r2SCAN predicts that Ru/Cu(111) interface with fcc Cu and a thin melt-quenched Ru layer (layer atom density 30 per nm², sample mean (N = 2), simulation cell area 89 Å²) (remark: a learned potential made the layer) has an avg. Cu-Ru bond length, deposit–substrate of 2.80 angstrom.